DFT results

formula; space group; method; formation energy [eV/atom]
MgCoO3; R-3; r²SCAN; -1.8
ordered Sr0.5Ca0.5AgP; Pnnm, no. 58; HSE06; -0.8
Cu2MnO3; Cm; r²SCAN+U; -1.2
BaFe2O4 (barium monoferrite); Imm2, no. 44; r²SCAN+U; -2.2